Simulation summary

A (1 1 0)-oriented surface of Pt2Au (space group #139) (7.9 Å film) was studied in optB88-vdW, where its vacuum work function equals 5.86 eV.
A (1 0 0)-oriented surface of BaCaLa (space group #129) (7.8 Å film) was studied in DFT (r2SCAN), where its vacuum work function equals 2.58 eV.
Within HSE12s, the (010) surface of La3PSe2 (space group C2/m) (19.1 Å film) is found to have a vacuum work function of 2.48 eV.
Within hybrid DFT (HSE06), a (1 0 0)-oriented surface of TaV2Co5 (space group #139) (7.2 Å film) is found to have a vacuum work function of 4.54 eV.
Within HISS, a (11-20)-oriented surface of Hf2CSi (space group #194) (4.9 Å film) is found to have a vacuum work function of 3.25 eV.
A (1 0 0)-oriented surface of La2PtGa (space group #11) (17.1 Å film) was studied in OFR2, where its vacuum work function equals 3.12 eV.
Within DFT (r2SCAN), the (010) surface of MnFeB2 (space group Amm2) (7.2 Å film) is found to have a vacuum work function of 4.29 eV.
Within DFT (r2SCAN), the (11-20) surface of TiSiC2 (space group R3m) (4.8 Å film) is found to have a vacuum work function of 4.22 eV.
A (1 0 0)-oriented surface of ZrAg5 (space group #12) (13.1 Å film) was studied in DFT (PBEsol), where its vacuum work function equals 4.51 eV.
Within hybrid DFT (HSE06), a (10-10)-oriented surface of Nb2Mn3Al (space group #194) (8.3 Å film) (remark: doubtful) is found to have a vacuum work function of 4.30 eV.
A (0 1 0)-oriented surface of TaRhP (space group #62) (7.5 Å film) was studied in DFT (PBEsol), where its vacuum work function equals 4.66 eV.
Within DFT (PBEsol), a (1 1 0)-oriented surface of Co2Pt3Cu (space group #123) (7.6 Å film) is found to have a vacuum work function of 5.21 eV.
Within DFT (PBEsol), a (0 1 0)-oriented surface of IrGaAl4 (space group #141) (8.4 Å film) is found to have a vacuum work function of 4.51 eV.
Nb substituting for Ta in a sheet of Ta2CS2 (1 in 14) was studied in DFT (LDA), where its vacuum work function equals 5.63 eV.
Within AM05, the (100) surface of La2AlSi (space group P21/m) (11.7 Å film) is found to have a vacuum work function of 2.72 eV.
A (1 1 1)-oriented surface of Y3Al (space group #221) (10.9 Å film) was studied in DFT (LDA), where its vacuum work function equals 3.58 eV.
Within r2SCAN+rVV10, a (1 0 0)-oriented surface of Nb6NiCu (space group #139) (4.6 Å film) is found to have a vacuum work function of 4.46 eV.
Within v2-sregTM, a (1 0 0)-oriented surface of Rh2In2Sn (space group #127) (3.5 Å film) is found to have a vacuum work function of 4.22 eV.
Within OFR2, a sheet of NbMo2S2Se4 (space group Cm) (2 layers) is found to have a vacuum work function of 5.54 eV.
Within v2-sregTM, a (1 1 0)-oriented surface of HfPdNi (space group #107) (9.3 Å film) is found to have a vacuum work function of 4.35 eV.
A (0 0 1)-oriented surface of RhGa4 (space group #114) (13.0 Å film) was studied in SCAN, where its vacuum work function equals 4.60 eV.
The (100) surface of Sr6InAl (space group I4/mmm) (5.7 Å film) was studied in DFT (LDA), where its vacuum work function equals 1.75 eV.
Within DFT (r2SCAN), a two-dimensional (2D) nanosheet of BiSb2Te4 (space group #166) (1 layer) is found to have a vacuum work function of 4.28 eV.
A (111) thin film of Mg3Ga (about 12 Å thick, with Sn for the outermost Ga) was studied in hybrid DFT (HSE06), where its vacuum work function equals 3.69 eV.
Within DFT (PBEsol), a (11-20)-oriented surface of Sc2SnN (space group #194) (8.2 Å film) is found to have a vacuum work function of 3.28 eV.
A (1 0 0)-oriented surface of Hf2IrCo2 (space group #127) (9.9 Å film) was studied in PBEsol+SOC (remark: doubtful: the run may have ended in a false, metastable or unconverged electronic or spin state), where its vacuum work function equals 3.71 eV.
A (1 0 1)-oriented surface of Mg5Pd4In4 (space group #87) (9.9 Å film) was studied in vdW-DF2, where its vacuum work function equals 3.56 eV.
Within DFT (PBEsol), a (0 1 0)-oriented surface of Ba6PN2 (space group #12) (8.2 Å film) is found to have a vacuum work function of 2.16 eV.
Within vdW-DF-C09, a (1 0 0)-oriented surface of Y2RuF2 (space group #139) (3.5 Å film) (remark: doubtful) is found to have a vacuum work function of 2.53 eV.
The (110) surface of MgHfNiCu (space group F-43m) (8.8 Å film) was studied in DFT (PBEsol), where its vacuum work function equals 3.92 eV.
A (0 1 0)-oriented surface of Y2IrNi (space group #11) (4.1 Å film) was studied in DFT (r2SCAN), where its vacuum work function equals 3.24 eV.
Within DFT (r2SCAN), the (100) surface of LaRh2P2 (space group P4/nmm) (6.2 Å film) is found to have a vacuum work function of 3.73 eV.